DFT results

vdW-DF2 run on monoclinic InK4Br2Cl3 in C2/m, monoclinic (remark: doubtful: it includes the strain energy of another functional's geometry) finished: ΔH_mix relative to K4InBr5 (I4/m) and K4InCl5 (I4/m) = 5.768 meV per atom
SCAN+rVV10 run on tetragonal InK4Br4Cl in I4/m, tetragonal (remark: doubtful: it includes the strain energy of another functional's geometry) finished: ΔH_mix relative to K4InBr5 (I4/m) and K4InCl5 (I4/m) = 4.573 meV per atom